| Formula | Symmetry | Method | Electrons per atom (filled shells, Mo 4d) | Band centre from the valence band top (filled shells, Mo 4d) [eV] | Electrons per atom (filled shells, O 2p) | Band centre from the valence band top (filled shells, O 2p) [eV] |
|---|---|---|---|---|---|---|
| Y2GeMoO8 | I-4 | DFT-r2SCAN | 3.3 | -4.86 | 4.9 | -2.38 |